First-principles data

Within PBE0-D3(BJ) on r²SCAN+rVV10 geometries, the reaction Sn-O + H2 → Sn-H + H-O of one molecule with one Sn-O bond in a-SnO2 (at one 1.93 Å bond selected for low transition-state and product energies, attacked Sn coordinated by 5 O, leaving O by 2 Sn, Sn–O–Sn angle 128°) (remark: a learned potential made the glass) is found to have a calculated HOMO–LUMO gap at Γ of the initial molecule-free cell of 3.02 eV and a calculated Eg(Γ) of the cell in the reactant complex of 3.13 eV.